Simulation summary

SrGa3Si [I4mm], on the lattice of SrAl3Si by DFT-PBEsol (remark: doubtful) -> density of electronic states g(E) within roughly 0.2 eV on either side of the Fermi level 0.327 states/eV per atom
orthorhombic Nb₃MoCo₂ [Fmm2, #42] by DFT-r2SCAN -> ρ(300 K) 54 uOhm cm
MoRu3 [I4/mmm] by DFT-r2SCAN -> density of electronic states g(E) within roughly 0.2 eV on either side of the Fermi level 0.852 states/eV per atom, Fermi velocity averaged over the Fermi surface 5.186 10⁵ m/s, free-carrier plasma energy averaged over all directions 7.351 eV, intraband plasma frequency ωp (E ∥ ab) 7.164 eV, c-axis Drude plasma frequency 7.712 eV, ρ0λ averaged over transport directions 5.923 10⁻¹⁶ Ω m²
rhombohedral Ba₂Ni₂In [R3̄m, #166] by DFT-PBEsol -> mean atomic volume 32 Å³/atom
monoclinic ordered AuGaS₁.₅Se₀.₅ [C2, #5] by PET-OMAD-S (machine-learned potential) -> ΔEf -0.4 eV per atom
hexagonal CoPd₅ [P6̄2m, #189] by MEAM (force field) -> stiffness matrix element C44 62.22 GPa, isotropic Poisson ratio (VRH) 0.354, longitudinal sound velocity vl (polycrystalline) 5.351 km/s, S-wave velocity of the polycrystalline material 2.545 km/s, Debye temperature ΘD from the average sound velocity 354.0 K
In3AlSb4 [Pmm2] by DFT-HSE06 -> largest normal-mode wavenumber at the simulation cell's Brillouin-zone center 307.6 cm⁻¹
cubic Co₂Al₃Si [Pn3̄m, #224] by PET-OMAD-S (machine-learned potential) -> bulk modulus B 137 GPa